tetragonal Ge2Ni9S2 (I-4m2) by DFT-r2SCAN → electron phonon coupling lambda 0.33, three lowest branches share of lambda 24 %, superconducting temperature 0.00 K, superconducting temperature anisotropic 0.00 K, Sommerfeld coefficient with phonon enhancement 23 mJ/(K² mol of formula units), states of both spins at Fermi level 0.57 per eV per atom
xenotime-type lutetium orthophosphate, at 600 K by DFT-r2SCAN → frequency below which heat is carried in 100 nm grains (50%) 82 cm-1, frequency below which heat is carried in 100 nm grains (90%) 289 cm-1
Sr2TiIrO6 (C2/m), at 300 K by DFT-r2SCAN → frequency below which heat is carried in 100 nm grains (50%) 102 cm-1, frequency below which heat is carried in 100 nm grains (90%) 276 cm-1
tetragonal AgCuIn2Se4 (I-42m), electrons in the conduction band by r²SCAN with spin–orbit coupling (remark: The undoped crystal's own electrons and holes change the coefficient by 10 μV/K or more up to 10¹⁸ per cm³ at 300 K, up to 10¹⁹ at 600 K and up to 10¹⁹ at 900 K, and the second set's often at heavier doping and lower temperature too. Those values hang on the gap, and on giving electrons and holes the same relaxation time. r2SCAN usually makes a gap too narrow. HSE06 gives these bands a gap of 0.59 eV) → Seebeck coefficient at 600 K (doping 1e+18 per cm³) -68 μV/K, Seebeck coefficient at 600 K (doping 1e+19 per cm³) -88 μV/K